Ga2NiLa [Cmmm, orthorhombic] (at 12 GPa) was studied in r²SCAN, where its electronic DOS in a window of about ±0.2 eV centered on the Fermi energy equals 0.629 states/eV per atom.
Within GGA-PBEsol, WMoSi4 [P4/mmm] (+2% uniaxial strain along [110], other dimensions held) is found to have an electronic DOS in a window of about ±0.2 eV centered on the Fermi energy of 0.086 states/eV per atom, an E(ε) − E(0) of 7.573 meV/atom and a uniaxial stress (tension positive) of 8.961 GPa.
CoCrAs2 [Pmc21, orthorhombic] was studied in GGA-PBE, where its electronic DOS in a window of about ±0.2 eV centered on the Fermi energy equals 0.653 states/eV per atom, its spin polarisation of the electronic states near the Fermi level equals -9.93 % and its largest single-site spin moment (m_max) equals 1.594 Bohr magnetons.
Within r²SCAN, NiMnP [P-62m, hexagonal] (+1.6% biaxial strain in the (11-20) plane) is found to have an electronic DOS in a window of about ±0.2 eV centered on the Fermi energy of 0.600 states/eV per atom, a spin polarisation of the electronic states near the Fermi level of -13.73 % and a largest single-site spin moment (m_max) of 3.146 Bohr magnetons.
Te [Pm-3m, cubic] was studied in WC, where its electronic DOS in a window of about ±0.2 eV centered on the Fermi energy equals 0.544 states/eV per atom and its ⟨v_F⟩ equals 16.16 10⁵ m/s.
α-Ta (-2% biaxial strain in the (001) plane) was studied in GGA-PBEsol, where its electronic DOS in a window of about ±0.2 eV centered on the Fermi energy equals 1.285 states/eV per atom, its ⟨v_F⟩ equals 6.186 10⁵ m/s, its E(ε) − E(0) equals 13.67 meV/atom and its mean biaxial stress (tension positive) equals -5.663 GPa.
Within r²SCAN+rVV10, MoReSe4 [P-6m2] is found to have an electronic DOS in a window of about ±0.2 eV centered on the Fermi energy of 0.548 states/eV per atom.
GaSnN2 [R-3m] (at 7.5 GPa) was studied in GGA-PBEsol, where its electronic DOS in a window of about ±0.2 eV centered on the Fermi energy equals 0.217 states/eV per atom and its ⟨v_F⟩ equals 8.585 10⁵ m/s.
Within MS2, GeSiCSn [Pmm2] is found to have an electronic DOS in a window of about ±0.2 eV centered on the Fermi energy of 0.326 states/eV per atom and a ⟨v_F⟩ of 7.692 10⁵ m/s.
RhNb [P4/mmm, tetragonal] was studied in WC, where its electronic DOS in a window of about ±0.2 eV centered on the Fermi energy equals 0.816 states/eV per atom and its ⟨v_F⟩ equals 6.124 10⁵ m/s.
Within GGA-PBE, AlNi2As [Pmc21, orthorhombic] (-2% biaxial strain in the (010) plane) is found to have an electronic DOS in a window of about ±0.2 eV centered on the Fermi energy of 0.383 states/eV per atom, an E(ε) − E(0) of 6.199 meV/atom and a mean biaxial stress (tension positive) of -3.723 GPa.
Within LDA, WNbO4 [P-6m2, hexagonal] (+1.5% biaxial strain in the (0001) plane) is found to have an electronic DOS in a window of about ±0.2 eV centered on the Fermi energy of 0.413 states/eV per atom.
A two-dimensional (2D) nanosheet of NbSSe was studied in LDA, where its electronic DOS in a window of about ±0.2 eV centered on the Fermi energy equals 0.885 states/eV per atom and its in-plane ⟨Y_2D⟩ equals 92.29 N/m.
Within GGA-PBE, MoCaTe2Cl [I-4m2, tetragonal] is found to have an electronic DOS in a window of about ±0.2 eV centered on the Fermi energy of 0.786 states/eV per atom.
fluorite-type Al2Pt [Fm-3m, cubic] (-1% biaxial strain in the (001) plane) was studied in GGA-PBEsol, where its electronic DOS in a window of about ±0.2 eV centered on the Fermi energy equals 0.391 states/eV per atom, its ⟨v_F⟩ equals 9.854 10⁵ m/s, its E(ε) − E(0) equals 1.584 meV/atom and its mean biaxial stress (tension positive) equals -1.443 GPa.
AuNiSi4 [P4/mmm, tetragonal] (at 6 GPa) was studied in GGA-PBE (remark: doubtful), where its electronic DOS in a window of about ±0.2 eV centered on the Fermi energy equals 0.364 states/eV per atom.
Cr2CO [R-3m, rhombohedral] (on the lattice of V2CO) was studied in LDA, where its electronic DOS in a window of about ±0.2 eV centered on the Fermi energy equals 1.218 states/eV per atom, its ⟨v_F⟩ equals 1.948 10⁵ m/s, its spin polarisation of the electronic states near the Fermi level equals 48.31 % and its largest single-site spin moment (m_max) equals 0.949 Bohr magnetons.
Within r²SCAN, Nb3HfN4 [Imm2, orthorhombic] (+3% biaxial strain in the (100) plane, other dimensions held) is found to have an electronic DOS in a window of about ±0.2 eV centered on the Fermi energy of 0.360 states/eV per atom, an E(ε) − E(0) of 42.67 meV/atom and a mean biaxial stress (tension positive) of 19.85 GPa.
Within r²SCAN+rVV10, Co6MoNb [P-6m2, hexagonal] (remark: doubtful) is found to have an electronic DOS in a window of about ±0.2 eV centered on the Fermi energy of 0.470 states/eV per atom, a spin polarisation of the electronic states near the Fermi level of -26.87 % and a largest single-site spin moment (m_max) of 0.744 Bohr magnetons.
Within r²SCAN, CrNbCN [P3m1, trigonal] (on the lattice of NbMoCN) (remark: doubtful) is found to have an electronic DOS in a window of about ±0.2 eV centered on the Fermi energy of 0.518 states/eV per atom and a ⟨v_F⟩ of 2.297 10⁵ m/s.
ZrNbO4 [P4/mmm] was studied in GGA-PBE, where its electronic DOS in a window of about ±0.2 eV centered on the Fermi energy equals 0.721 states/eV per atom.
Within GGA-PBE, HfSTe [P63mc, hexagonal] (on the lattice of MoSTe) is found to have an electronic DOS in a window of about ±0.2 eV centered on the Fermi energy of 0.870 states/eV per atom.
Within GGA-PBE, ordered Ta0.4Nb0.6C [R-3m, rhombohedral] (+1% biaxial strain in the (0001) plane, other dimensions held) is found to have an electronic DOS in a window of about ±0.2 eV centered on the Fermi energy of 0.382 states/eV per atom, an E(ε) − E(0) of 4.739 meV/atom and a mean biaxial stress (tension positive) of 7.011 GPa.
Within AM05, PdCoFe2 [P4/mmm, tetragonal] is found to have an electronic DOS in a window of about ±0.2 eV centered on the Fermi energy of 0.753 states/eV per atom, a ⟨v_F⟩ of 3.274 10⁵ m/s, a spin polarisation of the electronic states near the Fermi level of -60.20 % and a largest single-site spin moment (m_max) of 2.838 Bohr magnetons.